With HSE06, we obtain for AcNiF6 (C2/m) a computed bandgap of 2.66 eV.
Calculations on YCeC<sub>2</sub>Br<sub>2</sub> (Cm, #8) with HSE06 yield a computed bandgap of 0.00 eV.
With r2SCAN+rVV10, we obtain for CdLiPSe<sub>4</sub> (I-4, #82) a computed bandgap of 2.09 eV.
With HSE06, we obtain for TiCl<sub>3</sub> (C2/m, #12) a computed bandgap of 2.63 eV.